Computed values

r2SCAN+rVV10 run on hydroxylated (101) face of α-cristobalite SiO2 with 4.9 OH nm⁻² present as single silanols, band of the O-H stretch of weakly hydrogen-bonded OH bonded to Si (mixed with the O-H stretch of OH bonded to Si; the higher in wavenumber of 2 such; one mode per cell) at the reacting site after the step O-SiMe3* + AlMe3 → O-AlMe2* + SiMe4 (earlier: SiMe3(NMe2) binds at O-H and loses NMe2 as HNMe2), cell covering 1.6 square nanometres (remark: the product may have lower forms) finished: mean length of the stretching bonds = 0.963 Å, Cartesian force constant between the bond's two atoms (along the bond) = 49.4 eV/Å², share of the named motion in the band = 77 %, hydrogen-bond length from H to O = 2.50 Å
LAK on r2SCAN geometries run on a-InGaZnO (In:Ga:Zn = 2:1:2), O vacancy holding one H (charge 0; as H on metal; the missing O was bonded to 2 In and 1 Ga; nearest metals Ga at 1.6 Å, In at 1.7 Å, Ga at 3.3 Å, In at 3.4 Å and Zn at 3.5 Å) (remark: not checked against measurements; a learned potential made the glass; it may ionize in a larger cell; this form is never the stable one in HSE06) finished: standard deviation of the whole ESR pattern from In, Ga and H hyperfine splittings = 676.0 mT, standard deviation of the whole ESR pattern from In, Ga and H hyperfine splittings (without the nucleus that adds most) = 11.2 mT, participation ratio of the spin (as a share of a cell of about 160 atoms) = 0.029
transition-state theory on ωB97M-V//r2SCAN+rVV10 run on bare m-HfO2(001) surface, etch step *HfCl + HCl(g) → *HfCl-Cl + H (on 1 O), where Cl is shared with Hf (HCl splitting its H-Cl bond; once the site has reacted with 1 HCl), simulation cell with a 1.06 nm² cross-section parallel to the surface (remark: not checked against measurements; the surface is metastable, as it has a lower form) finished: log10 of the rate of crossing the barrier in s⁻¹ (from the gas at 1 Torr, per free site, 250 °C) = 4.0, log10 of the rate of crossing the barrier in s⁻¹ (from the gas at 1 Torr, per free site, 600 °C) = 3.4, log10 of the rate constant of crossing the barrier in s⁻¹ (from the adsorbed state, 25 °C) = 10.3, log10 of the rate constant of crossing the barrier in s⁻¹ (from the adsorbed state, 250 °C) = 10.9, log10 of the rate constant of crossing the barrier in s⁻¹ (from the adsorbed state, 600 °C) = 11.3
binary-encounter-Bethe (BEB) theory on Hartree-Fock orbitals with an ωB97M-V threshold run on gaseous MnEt(CO)5, name: pentacarbonyl(ethyl)manganese (remark: not checked against measurements; its ionization threshold is unsure) finished: electron-impact ionization rate coefficient (Maxwellian electrons, kT = 2 eV) = 5e-16 m³/s, electron-impact ionization rate coefficient (Maxwellian electrons, kT = 3 eV) = 3.4e-15 m³/s, electron-impact ionization rate coefficient (Maxwellian electrons, kT = 5 eV) = 2.1e-14 m³/s, electron-impact ionization rate coefficient (Maxwellian electrons, kT = 10 eV) = 1.2e-13 m³/s
LAK on r2SCAN geometries run on a-InGaZnO (In:Ga:Zn = 1:4:1), O atom (bonded to 1 Ga and 3 Zn at 1.84 to 2.16 Å), melt-quench model no. 8, without defects (remark: such values missed their lab check; a learned potential made the glass; the sign means little, as η is near 1) finished: quadrupole coupling C_Q of ¹⁷O = -3.17 MHz
HSE06 run on beta-Si3N4, point defect Ag(i), charge 0, spin 1/2, about C3h symmetry, nucleus: N with 3 Si at 1.73 to 1.74 Å, 5.42 Å from the atom with the most spin, mean of 6 alike finished: isotropic ¹⁴N hyperfine coupling a = 1.64 MHz, axial ¹⁴N hyperfine coupling b (A∥ = a + 2b) = 0.10 MHz, quadrupole coupling eQVzz/h of ¹⁴N = -2.38 MHz, field-gradient asymmetry η = 0.09, net spin on the atom (in its Voronoi cell) = 0.003 electrons, net p spin on the atom (in its PAW sphere) = 0.001 electrons
RPBE//rev-vdW-DF2 run on OH adsorbed on the Rh(211) surface precovered with 7.5 × 10^14 C atoms/cm², 1.07 nm² of surface per periodic cell (remark: the same calculation in rev-vdW-DF2 missed its lab check on clean surfaces; the surface itself rearranges; the search may have missed a lower arrangement of the layer; may include a further rebuilding of the surface) finished: formation energy (against H2O(g) and H2(g)) = 0.11 eV, change in adsorption energy from the clean surface (positive if weaker) = 0.31 eV
HSE06 on r2SCAN geometries run on amorphous In-Zn-O with In:Zn = 5:1, O atom (bonded to 3 In and 1 Zn; 2.76 Å from the defect) at an O vacancy (charge +2; the missing O was bonded to 3 In; nearest metals In at 2.2 Å, In at 2.4 Å, In at 2.7 Å, Zn at 2.9 Å and In at 3.4 Å) (remark: such values missed their lab check; a learned potential made the glass) finished: quadrupole coupling C_Q of ¹⁷O = 2.97 MHz
HSE06 run on dangling bond on a Si atom back-bonded to three Si atoms, with O added, near the interface between HfO2 and Si(001), 0.7 Å inside the Si from interface 2, where its bottom (001) surface meets HfO2 (remark: one site in one model; the site was built around H, so may be tight; a lower structure may be missing; the passivant also bonds to other atoms; not checked against measurements) finished: binding energy (positive if bound) relative to a free O atom (charge -1 before and after) = 7.36 eV, binding energy (positive if bound) relative to a free O atom (Fermi level at the VBM of Si) = 7.31 eV, binding energy (positive if bound) relative to a free O atom (Fermi level at mid-gap of Si) = 7.36 eV, binding energy (positive if bound) relative to a free O atom (Fermi level at the CBM of Si) = 7.36 eV
RPBE//rev-vdW-DF2 run on the reaction AlH(CH3)2* → AlH(CH3)* + CH3* on Al/Ir-terminated IrAl(110) precovered with 7.8 Cl per nm², 1.02 nm² cell (remark: the saddle has no imaginary mode on a rigid slab; the surface itself rearranges; the layer rearranges into a higher form than its reference, and a lower one may exist; the barrier may be too low, as DFT didn't follow the whole path; it binds differently on the clean surface) finished: energy of the transition state less that on the clean surface, both relative to the gas = 1.93 eV
r2SCAN on r2SCAN+rVV10 geometries run on 2H-MoSe2 (P63/mmc) with Sb on 2.08% of the Se sites (6.7×10²⁰ cm⁻³), bulk layered crystal, periodic array of neutral dopants, at the undoped r2SCAN+rVV10 lattice, no spin-orbit coupling (remark: not checked against measurements; the mass is rough, as the band is strongly mixed) finished: band velocity relative to the undoped band's (corrected for the array's band folding, at the Fermi surface) = 0.89
transition-state theory on r2SCAN+rVV10 run on hydrogenated amorphous silicon, with 10% H (modelled as H12Si108), reaction Si-H + HCl → Si-Cl + H2 of one molecule with one Si-H bond, at one 1.49 Å bond picked for a low transition state, with the attacked Si bonded to H at 1.49, Si at 2.40, Si at 2.44 and Si at 2.47 Å, and the leaving H to 1 Si (remark: not checked against measurements; a learned potential made the glass; other bonds change too; the highest of 2 saddles; a higher saddle may lie on the way; no tunnelling or back reaction) finished: log10 of the prefactor in s⁻¹ (including the zero-point term, 25 °C) = 12.5, log10 of the rate constant in s⁻¹ (once the molecule is beside the bond, 400 °C) = 4.6, log10 of the prefactor in s⁻¹ (including the zero-point term, 400 °C) = 12.2, log10 of the rate constant in s⁻¹ (once the molecule is beside the bond, 900 °C) = 7.8, log10 of the prefactor in s⁻¹ (including the zero-point term, 900 °C) = 12.2
HSE06 run on near-interface Si vacancy in Si2N2O/Si(001), 0.9 Å into the Si from interface 2, at a site bonded to 1 N + 1 O + 2 Si (remark: one site in one model; shallow levels aren't counted; the carrier is trapped on other atoms nearby; a broken-symmetry spin state) finished: stable charge with the Fermi level at the VBM of Si = 1 e, stable charge with the Fermi level at the CBM of Si = -1 e
r2SCAN ΔSCF on r2SCAN+rVV10 geometries run on hydroxylated (0001) surface of α-Al2O3 with OH coverages of 5.1 nm⁻² (terminal) and 5.1 nm⁻² (bridging), Si atom (in SiH3; bonded to 3 H, and to O of the surface) of the adsorbed product of the step O-H* + SiH3(NiPr2) → O-SiH3* + HNiPr2, surface coverage 0.73 nm⁻² (remark: not checked against measurements; the product may have lower forms) finished: core-level Si 2p3/2 binding-energy shift (relative to Si bonded to 3 H and N in gaseous SiH3(NiPr2)) = 0.15 eV, initial-state part of the Si 2p3/2 shift (relative to Si bonded to 3 H and N in gaseous SiH3(NiPr2)) = 0.58 eV, final-state (screening) part of the Si 2p3/2 shift (relative to Si bonded to 3 H and N in gaseous SiH3(NiPr2)) = -0.43 eV
r2SCAN with half a core hole run on amorphous In-Zn-O with In:Zn = 1:5, O atom (neighbours Zn at 1.96 Å (which has 4 O), Zn at 1.97 Å (4 O), In at 2.18 Å (6 O), Zn at 2.35 Å (5 O)), defect-free, melt-quenched sample 6, broadened by 1 eV, energy scale aligned to the experimental peak of ZnO (remark: not checked against measurements; a learned potential made the glass) finished: peak cross-section of the O K-edge absorption (1st of 3 peaks) = 0.97 Mb, peak cross-section of the O K-edge absorption (2nd of 3 peaks) = 1.06 Mb, peak cross-section of the O K-edge absorption (3rd of 3 peaks) = 0.65 Mb
PBEsol on HSE06 geometries run on cubic Y2O3, point defect Cu(Y), spin-1 defect with charge 0, at the yttrium site surrounded by 6 oxygen atoms at an average of 2.28 Å, symmetry close to S6 finished: net spin on all the Cu atoms = 0.85 electrons, net spin on all the O atoms = 1.12 electrons, net spin on all the Y atoms = 0.03 electrons